α-AlF₃(01-12) at its sixfold-coordinated site, ligand transfer F* + SiCl4 → Cl* + SiFCl3, which hands Cl to a top Al atom (originally bonded to 6 F; already with 2 Cl in place of as many F), 1.92 nm² cell | r2SCAN+rVV10 (remark: other bonds change too; the ligand ends on another atom) | Cl-Al distance in the product between the atoms that were meant to bond 3.84 Å